- Si(110) surface with all other sites capped by H, band of the bend of SiH bonded to three Si (4 modes per cell) at the reacting site after the step SiH2Cl2(g) → SiH2Cl* + Cl* (at two bonded surface atoms (bare Si and bare Si)), in-plane cell area of 1.3 nm²: PBEsol (remark: the product may have lower forms) intensity-weighted harmonic frequency ΣI_iω_i/ΣI_i 596 cm-1
- gaseous AlHCl⁻, singlet, anion of: chlorohydridoaluminium: ωB97X-D3(BJ) harmonic vibrational frequency of mode 1 of 3 (ascending order) 344 cm-1, harmonic vibrational frequency of mode 2 of 3 (ascending order) 640 cm-1, harmonic vibrational frequency of mode 3 of 3 (ascending order) 1467 cm-1
- OH-terminated α-cristobalite SiO₂(101) with 4.9 single Si-OH groups per nm², band of the antisymmetric C-H stretch of CH3 bonded to N (the 2nd highest in wavenumber of 3 such; one mode per cell) at the reacting site after the step O-H* + Mo(NtBu)2(NMe2)2 → O-Mo(NtBu)2(NMe2)* + HNMe2, in-plane cell area of 1.6 nm²: PBEsol (remark: such values missed their lab check in r2SCAN+rVV10; the product may have lower forms) harm. freq. 3029 cm-1
- β-Si₃N₄(0001) covered with NH₂ (6.0 nm⁻²) and NH (6.0 nm⁻²), band of the skeletal bend at C bonded to three C and Hf (mixed with the skeletal bend at CH bonded to two C and Hf; the lower in wavenumber of 2 such; 4 modes per cell) at the reacting site after the step N-H* + Hf(MeCp)2Me(OMe) → N-Hf(MeCp)2(OMe)* + CH4, in-plane cell area of 1.5 nm²: rev-vdW-DF2 (remark: such values missed their lab check in r2SCAN+rVV10; the product may have lower forms; less sure, as it couples to atoms that were held) intensity-weighted harmonic frequency ΣI_iω_i/ΣI_i 332 cm-1